Simulation summary

hydrogenated amorphous silicon carbonitride (SiCN:H) with 21% H (modelled as Si46N32C26H28), reaction Si-C + H2 → Si-H + H-C of one molecule with one Si-C bond, at one 2.03 Å bond picked for a low transition state, with the attacked Si bonded to 2 N and 2 C, and the leaving C to 4 Si at angles of 112°, 121° and 131° to the bond | transition-state theory on r2SCAN+rVV10 (remark: not checked against measurements; the glass is a bond-switching model; other bonds change too; no tunnelling or back reaction) | log₁₀ A (pre-exponential factor A in s⁻¹, with zero-point correction, 25 °C) 12.3 | log₁₀ A (pre-exponential factor A in s⁻¹, with zero-point correction, 400 °C) 12.0 | log₁₀ A (pre-exponential factor A in s⁻¹, with zero-point correction, 900 °C) 11.8